{"formula": "Rb5AuO2Te", "sg": "P4/mmm", "case": "on the lattice of Rb5AgO2Te", "xc": "SevenNet-l3i5 (machine-learned potential)", "lowest optical phonon at the zone centre (negative if imaginary) [cm⁻¹]": 34.93}
{"formula": "B1 PbSe", "case": "under biaxial strain of -0.5% in the (110) plane", "xc": "rev-vdW-DF2", "lowest optical phonon at the zone centre (negative if imaginary) [cm⁻¹]": 47.19}
{"formula": "orthorhombic GaPt3Ba2", "sg": "Pmm2", "xc": "HSE06", "lowest optical phonon at the zone centre (negative if imaginary) [cm⁻¹]": 46.88}
{"formula": "Al6PAs5", "sg": "P-4m2", "xc": "GFN1-xTB (tight binding)", "lowest optical phonon at the zone centre (negative if imaginary) [cm⁻¹]": 51.21}
{"formula": "trigonal Ga3Cu2", "sg": "P-3m1", "xc": "optB88-vdW", "lowest optical phonon at the zone centre (negative if imaginary) [cm⁻¹]": 68.94}
{"formula": "B7NP6", "sg": "I-4m2", "xc": "r2SCAN", "lowest optical phonon at the zone centre (negative if imaginary) [cm⁻¹]": -122.4}
{"formula": "trigonal AlIn5P4Sb2", "sg": "P3m1", "case": "+1.5% strain applied along the [1-100] axis", "xc": "GAM", "lowest optical phonon at the zone centre (negative if imaginary) [cm⁻¹]": 26.23}
{"formula": "rhombohedral Al3B2P3As2", "sg": "R3m", "case": "under biaxial strain of +0.75% in the (0001) plane", "xc": "PBEsol", "lowest optical phonon at the zone centre (negative if imaginary) [cm⁻¹]": 62.14}
{"formula": "hexagonal MoO3", "sg": "P63", "xc": "PET-MAD-S 1.6 (machine-learned potential)", "lowest optical phonon at the zone centre (negative if imaginary) [cm⁻¹]": 141.8}
{"formula": "tetragonal YCuGeS4", "sg": "I-4", "xc": "r2SCAN", "remark": "doubtful: it relaxed to a cell whose proportions differ from the given one's by over 8%", "lowest optical phonon at the zone centre (negative if imaginary) [cm⁻¹]": 59.42, "mean electronic relative permittivity": 6.766, "long-wavelength refractive index (mean over directions)": 2.601}
{"formula": "rhombohedral B4AlN2As3", "sg": "R3m", "xc": "r2SCAN", "lowest optical phonon at the zone centre (negative if imaginary) [cm⁻¹]": -75.67}
{"formula": "hexagonal NbC", "sg": "P-6m2", "xc": "PBEsol", "lowest optical phonon at the zone centre (negative if imaginary) [cm⁻¹]": 504.3}